[GLLB-SC] AlN: calculated band gap = 6.45 eV; vs measured: band gap = 6.2 eV (2H, 300 K)
[GGA-PBE] TiMoSi [Ima2], Ta substituting for Mo, 12.5% Ta: density of states within about 0.4 eV of the Fermi energy = 0.764 states/eV per atom